{"formula": "ZrCo3B2", "sg": "P6/mmm", "xc": "r²SCAN+rVV10, for the best-conducting or the mean polarisation", "remark": "above a zero of ε1 at 2.21 eV that is too damped to count", "energy of the lowest plasmon for the best-conducting or the mean polarisation [eV]": 14.07}
{"formula": "Y2ZrN3", "sg": "I4/mmm", "xc": "r2SCAN meta-GGA", "bulk modulus [GPa]": 194}
{"formula": "trigonal rubidium thallium vanadium oxide (Rb2Tl2V2O7)", "sg": "P-3m1", "xc": "r²SCAN+U", "formation energy [eV per atom]": -2.1}
{"formula": "hexagonal Nb2AuAl3 intermetallic", "sg": "P63/mmc", "xc": "rev-vdW-DF2", "formation energy [eV per atom]": -0.4}